{"compound": "La2Cd3Ga2", "space_group": "C2/m", "method": "r2SCAN", "average distance from Cd to its 2 nearest neighbors [angstrom]": 2.829}
{"compound": "Cs6KNaS4", "space_group": "No. 121", "method": "PBEsol", "remark": "doubtful: the cell and its end members may not have kept one structure", "mixing energy relative to Cs3KS2 and Cs3NaS2 in the P-4m2 structure [meV atom⁻¹]": -1.54}